Simulation summary

Crystal & Symmetry & Functional & Result \\
\hline
tetragonal PuMg$_4$N$_5$ & I4/m, No. 87 & r2SCAN & minimum plutonium–nitrogen bond distance d$_{min}$ 2.04 Å; minimum magnesium–nitrogen bond distance d$_{min}$ 2.15 Å \\
CoSbS & Pca21 & r2SCAN & minimum cobalt–sulfur bond distance d$_{min}$ 2.31 Å; minimum antimony–sulfur bond distance d$_{min}$ 2.49 Å \\
CsBe$_{2}$NpCl$_{8}$ & R$\bar{3}$, rhombohedral & r2SCAN+rVV10 & minimum beryllium–chlorine bond distance d$_{min}$ 1.93 Å; minimum neptunium–chlorine bond distance d$_{min}$ 2.76 Å; minimum cesium–chlorine bond distance d$_{min}$ 3.60 Å \\
LaYNi$_{10}$ & Pmmm, orthorhombic & r2SCAN & first-neighbor distance r(Ni–Ni) 2.40 Å; minimum yttrium–nickel bond distance d$_{min}$ 2.80 Å; minimum lanthanum–nickel bond distance d$_{min}$ 2.85 Å \\
NaGaSiS$_{4}$ & Cmcm, orthorhombic & r2SCAN & minimum silicon–sulfur bond distance d$_{min}$ 2.13 Å; minimum gallium–sulfur bond distance d$_{min}$ 2.29 Å; minimum sodium–sulfur bond distance d$_{min}$ 2.85 Å \\
Sn$_{3}$Bi & Immm, orthorhombic & r2SCAN+rVV10 & first-neighbor distance r(Sn–Sn) 3.02 Å; minimum tin–bismuth bond distance d$_{min}$ 3.15 Å \\
KCrVCl$_{6}$ & P$\bar{3}$1c, trigonal & r2SCAN+U+rVV10 & minimum chromium–chlorine bond distance d$_{min}$ 2.37 Å; minimum vanadium–chlorine bond distance d$_{min}$ 2.48 Å; minimum potassium–chlorine bond distance d$_{min}$ 3.07 Å \\
Y$_{5}$Co$_{2}$Pd & I4/mcm, tetragonal & r2SCAN & first-neighbor distance r(Co–Co) 2.20 Å; minimum yttrium–cobalt bond distance d$_{min}$ 2.93 Å; minimum yttrium–palladium bond distance d$_{min}$ 3.09 Å \\
YCuMo2O8 & P1 & r2SCAN & minimum molybdenum–oxygen bond distance d$_{min}$ 1.75 Å; minimum copper–oxygen bond distance d$_{min}$ 1.83 Å; minimum yttrium–oxygen bond distance d$_{min}$ 2.26 Å \\
Sc$_{2}$Ru$_{5}$InB$_{2}$ & P4/mbm, tetragonal & r2SCAN & minimum ruthenium–boron bond distance d$_{min}$ 2.17 Å; minimum ruthenium–indium bond distance d$_{min}$ 2.71 Å; minimum scandium–boron bond distance d$_{min}$ 2.71 Å \\
LaPt$_{2}$Al$_{4}$Si & P4/nmm, tetragonal & r2SCAN & minimum platinum–silicon bond distance d$_{min}$ 2.41 Å; minimum platinum–aluminum bond distance d$_{min}$ 2.55 Å; minimum lanthanum–silicon bond distance d$_{min}$ 3.23 Å \\
Sc$_{5}$Si$_{2}$Se$_{2}$ & Cmce, orthorhombic & r2SCAN & first-neighbor distance r(Si–Si) 2.55 Å; minimum scandium–silicon bond distance d$_{min}$ 2.75 Å; minimum scandium–selenium bond distance d$_{min}$ 2.79 Å \\